formula  symmetry  method  remark  result
NbO4Tm  C2/c, monoclinic  DFT-HSE06  4f levels left out  calculated bandgap energy 5.30 eV
BaPtGaSn2  I4mm  DFT-r2SCAN  -  photon-energy span of the hyperbolic band 0.00 eV; chroma in the L*a*b* color space 2; lightness in CIE L*a*b* colour space 75.9; redness (a*) 2; b* (yellowness/blueness) -1; lowest principal plasma energy 3.73 eV